C2H3N (space group P2_1/c, #14); vdW-DF2; lowest optical phonon frequency at Γ (imaginary shown as negative): 66.61 cm⁻¹
NiGe4 (space group P3_121, #152); SevenNet-l3i5 (machine-learned potential); lowest optical phonon frequency at Γ (imaginary shown as negative): 45.74 cm⁻¹
YbAu3B2 (space group P6/mmm); DFT (PBEsol); lowest optical phonon frequency at Γ (imaginary shown as negative): -31.97 cm⁻¹
Hf4MnFe3 (space group P4/mmm); PET-OMat-S (machine-learned potential); lowest optical phonon frequency at Γ (imaginary shown as negative): 54.30 cm⁻¹
BiNiLa (space group P6_3/mmc, #194); PET-OMat-S (machine-learned potential); lowest optical phonon frequency at Γ (imaginary shown as negative): -50.11 cm⁻¹
Al6Cu2AgPt (space group P3m1, #156); PET-OMat-S (machine-learned potential); lowest optical phonon frequency at Γ (imaginary shown as negative): 61.13 cm⁻¹
Al2GaMn (space group I4/mmm, #139); DFT (PBEsol); lowest optical phonon frequency at Γ (imaginary shown as negative): 173.9 cm⁻¹
Sn8Ru (space group P-62m, #189); PET-OMat-S (machine-learned potential); lowest optical phonon frequency at Γ (imaginary shown as negative): 36.98 cm⁻¹
MnCrF6 (space group R-3, #148); SevenNet-0 (machine-learned potential); lowest optical phonon frequency at Γ (imaginary shown as negative): -275.1 cm⁻¹
SnSc4C2Se (space group P-6m2, #187); PET-OMat-S (machine-learned potential); lowest optical phonon frequency at Γ (imaginary shown as negative): 61.95 cm⁻¹
Mn5Fe3 (space group Cmmm); MEAM (force field); lowest optical phonon frequency at Γ (imaginary shown as negative): 82.79 cm⁻¹
ordered Nb0.5Ta0.5CuAl2 (space group C2, #5); MACE-MPA-0 (machine-learned potential); lowest optical phonon frequency at Γ (imaginary shown as negative): 35.12 cm⁻¹
ordered NbVSi2As1.5P0.5 (space group I4mm, #107); PET-OMat-S (machine-learned potential); lowest optical phonon frequency at Γ (imaginary shown as negative): 131.9 cm⁻¹
NbTi5C3 (space group P31m, #157); DFT (PBEsol); lowest optical phonon frequency at Γ (imaginary shown as negative): 206.0 cm⁻¹
Ir2CuAl (space group P4/mmm); DFT (r2SCAN); lowest optical phonon frequency at Γ (imaginary shown as negative): 77.19 cm⁻¹
ZrPd5Zn (space group P4/mmm); hybrid DFT (HSE06); lowest optical phonon frequency at Γ (imaginary shown as negative): 96.73 cm⁻¹
In2Ni4Au3 (space group C2/m, #12); DFT (PBEsol); lowest optical phonon frequency at Γ (imaginary shown as negative): 54.15 cm⁻¹
TaPd6Bi (space group P4/mmm); rev-vdW-DF2; lowest optical phonon frequency at Γ (imaginary shown as negative): 52.12 cm⁻¹
Sn6PdSe2 (space group P-62m); DFT (PBEsol); lowest optical phonon frequency at Γ (imaginary shown as negative): -63.64 cm⁻¹
Mo2Ba2CO5 (space group P4/mmm, #123); hybrid DFT (HSE06); lowest optical phonon frequency at Γ (imaginary shown as negative): -135.4 cm⁻¹
IrCo2MoSi5 (space group Cm, #8); MACE-MPA-0 (machine-learned potential); lowest optical phonon frequency at Γ (imaginary shown as negative): 90.70 cm⁻¹
Pt7VGe2 (space group I4/mmm, #139); MACE-MPA-0 (machine-learned potential); lowest optical phonon frequency at Γ (imaginary shown as negative): 55.04 cm⁻¹
Rb2TeCl4Br2 (space group I4/mmm, #139); PET-OMat-S+D3(BJ) (machine-learned potential); lowest optical phonon frequency at Γ (imaginary shown as negative): -32.29 cm⁻¹
Zn4In6Sr (space group P-6m2, #187); DFT (PBEsol); lowest optical phonon frequency at Γ (imaginary shown as negative): 38.99 cm⁻¹